Computed values

## Ba$_2$SiSe$_2$S$_3$ (Cm)
AM05 results
remark: doubtful: it includes the strain energy of another functional's geometry
mixing energy relative to Ba$_2$SiSe$_5$ and Ba$_2$SiS$_5$ in the Cm structure: -17.78 meV atom⁻¹